Calculated properties

## H-covered 4H-SiC(11-20), neutral S atom on C's site, 1.07 nm² cell
r²SCAN+rVV10 results
remark: this method missed its lab check; the dopant has lost some of that site's bonds
segregation energy from the fifth atomic layer to the top atomic layer (negative if favourable): -1.70 eV
segregation energy from the fifth atomic layer to the top atomic layer, with that site's H gone to the gas as ½ H2 (negative if favourable): -2.51 eV